the reaction Mo((CH3)3CN)2(N(CH3)2)2(g) + 4 O3(g) → Mo(s) + 12 CO(g) + 15 H2(g) + 2 N2(g) was studied in rev-vdW-DF2 (remark: this method missed its lab check, putting depositions too far uphill), where its ΔE_elec of reaction equals -8.48 eV, its free energy of reaction, ΔGr, at 200 °C and a partial pressure of 1 bar for each gas equals -27.87 eV, its free energy of reaction, ΔGr, at 300 °C and a partial pressure of 1 bar for each gas equals -31.17 eV and its free energy of reaction, ΔGr, at 400 °C and a partial pressure of 1 bar for each gas equals -34.48 eV.
the reaction H2* → 2 H* on Al/Sc-terminated Al3Sc(111) precovered with 13.8 N per nm² (1.16 nm² cell) was studied in rev-vdW-DF2 (remark: this method missed its lab check on clean surfaces' barriers; the surface itself rearranges; counts from the reactant's rearranged layer; the layer is metastable), where its ETS relative to the gas-phase reactant equals 0.65 eV.
a silicon dangling bond back-bonded to three silicon atoms near the interface of HfO₂ with Si(001) (0.7 Å into the Si from interface 2, the lower (001) face of Si against HfO2, total charge 0, reaction: Si• + H2O → Si-OH + H) was studied in r2SCAN (remark: one path at one site in one model; the released atom ends up bonded, not free; an end point may not be fully relaxed; not checked against measurements), where its EIS relative to neutral DB + H₂O(g) equals -0.81 eV.
The band of the bend of CH bonded to two C (mixed with the skeletal bend at CH bonded to two C; skeletal bend at C bonded to two C and N; the 9th highest in wavenumber of 9 such; one mode per cell) at the reacting site after the step OH* + aniline → NHPh* + H2O on hydroxylated m-HfO₂(1̄11) surface (OH coverage: 2.3 nm⁻² terminal, 2.3 nm⁻² bridging) (1.3 nm² surface cell) was studied in rev-vdW-DF2 (remark: such values missed their lab check in r2SCAN+rVV10; the product may have lower forms), where its harmonic normal-mode frequency equals 705 1/cm.
Within HSE06+rVV10 on r²SCAN+rVV10 geometries, single Mg atom on unsupported graphene with a six-carbon hole (one ring) functionalized with H, one per rim atom on all 6 rim atoms (remark: not checked against measurements) is found to have a penetration barrier through the sheet from the landing site of 2.40 eV.
Within B2GP-PLYP-D3(BJ)//ωB97X-D3(BJ), the gas-phase dissociative electron attachment e⁻ + Hdmpd → (CH3)2CCHC(CH2)2 + H⁻ (parent molecule: 2,4-dimethyl-1,3-pentadiene) (remark: not checked against measurements) is found to have a thermochemical threshold at 0 K of 3.22 eV.
Within r²SCAN+rVV10, the reaction imidazole → N2C3H3* + H* (by N-H scission) on bare (110) face of tungsten (surface cell area 1.13 nm²) is found to have a Bader charge of the reacting W atom at the transition state of 0.30 e, a Bader charge of the reacting N atom at the transition state of -1.06 e and a Bader charge of the reacting H atom at the transition state of 0.07 e.
A Sn atom (bonded to 3 N and C) of gaseous tris(dimethylamido)(methyl)tin (SnMe(NMe2)3) (molecule in vacuo) was studied in PBEsol ΔSCF on r²SCAN+rVV10 geometries (remark: its calibration, in a metal, may not carry over), where its Sn 3d5/2 binding energy (referenced to the vacuum level, calibrated to one measured line) equals 491.34 eV.
Within r²SCAN with HSE06 band edges, Hf on Ge's site in α-quartz GeO2 [P3121] (in the growth that favours it most, with chemical potentials relative to the elements of -6.41 eV for Hf and 0 eV for Ge) (remark: not converged with the cell's size; not checked against measurements) is found to have a defect formation energy ΔHD,q (q = +3, EF = EV) of -0.61 eV.
Within scalar-relativistic r²SCAN, an isolated pair of neutral Sr and Ag atoms (lowest electronic state found, the interaction energy over the bare nuclei's repulsion) (remark: not checked against measurements) is found to have a screening function of the repulsive pair potential at 0.7 Å of 0.0243, a screening function of the repulsive pair potential at 0.8 Å of 0.0168, a screening function of the repulsive pair potential at 0.9 Å of 0.0114, a screening function of the repulsive pair potential at 1 Å of 0.00782, a screening function of the repulsive pair potential at 1.1 Å of 0.00545 and a screening function of the repulsive pair potential at 1.2 Å of 0.00384.
Cu incorporated on the Mg sublattice in periclase (MgO) (q = -1, n_def = 1 × 10²⁰ cm⁻³, no scattering by free carriers) was studied in PBEsol (partly with r²SCAN force constants) + T-matrix and Boltzmann transport (remark: the same calculation in r2SCAN missed its lab check on dopants that give free carriers; the defect's scattering is probably a little low), where its lattice thermal conductivity at room temperature with a boundary scattering length of 20 nm equals 17.7 W/(m K), its lattice thermal conductivity at room temperature with a boundary scattering length of 100 nm equals 27.8 W/(m K) and its lattice thermal conductivity at room temperature with a boundary scattering length of 1000 nm equals 35.9 W/(m K).
An O atom (neighbours Ga at 1.89 Å (which has 4 O), Ga at 1.94 Å (4 O), Zn at 2.03 Å (4 O), Zn at 2.10 Å (5 O)) in amorphous InGaZnO4 of low density (5.24 g/cm³) (defect-free, quenched sample 2) was studied in r²SCAN ΔSCF (remark: not checked against measurements; a learned potential made the glass), where its XPS chemical shift ΔEb of the O 1s level relative to its mean in the defect-free film equals 0.79 eV.
Within r²SCAN+rVV10, initially bare β-Si3N4(10-10), after adsorbing 0.8 HF per nm² (1.32 nm² cell) (remark: a rebuilt layer, which a real surface needn't reach) is found to have an E_vac(modified) − E_vac(unmodified), each relative to the potential deep in the slab of -0.09 eV.
Within transition-state theory on r²SCAN+rVV10, the etch step (*Si)3Si(CH3) + H2O(g) → (*Si)2Si(CH3)(OH) + *SiH (H2O breaking the Si-Si back bond) on CH₃-terminated Si(111) (one CH₃ per top-layer Si) (cell area 1.15 nm²) (remark: this method missed its lab check on barriers) is found to have a log10 reaction rate (s⁻¹ per free site, from gas, 1 Torr, 25 °C) of -40.7, a log10 reaction rate (s⁻¹ per free site, from gas, 1 Torr, 250 °C) of -22.4, a log10 reaction rate (s⁻¹ per free site, from gas, 1 Torr, 600 °C) of -12.6 and a log10 of the forward rate constant (s⁻¹) at 25 °C, starting from the adsorbed reactant of -34.4.
NHNH* → NHN* + H* on Ru(0001) was studied in rev-vdW-DF2, where its breaking N-H bond distance at the TS equals 1.46 Å, its absolute value of the transition-state imaginary frequency, frozen slab equals 1195 1/cm, its net Bader charge of the adsorbate at the transition state equals -0.64 e and its zero-point energy correction to the forward activation energy equals -0.20 eV.
Within r²SCAN+rVV10, one Mo atom on free-standing monolayer 1H-MoSe2 with a vacancy of one Mo and all its six Se neighbours (relaxed adsorption geometry) is found to have a net atomic charge of Mo from Bader analysis of 0.70 e, a Hirshfeld atomic spin moment, Mo of 0.00 μ_B, a total magnetisation of 0 μ_B, a closest Mo–Se distance of 2.56 Å and a shortest Mo-Mo distance of 2.94 Å.